Computed values

With DFT-r2SCAN, we obtain for Fe8Pt (I4/mmm) a K_0 of 192 GPa.
With DFT-r2SCAN, we obtain for AlAu2Zr3 (No. 227) a K_0 of 132 GPa.